Within DFT-PBEsol, Sr₃Zn₄ in Immm is found to have an elastic Debye temperature of 180.5 K.
Within DFT (LDA), Tl₂ZnGeS₄ in I4̄2m is found to have an elastic Debye temperature of 195.4 K.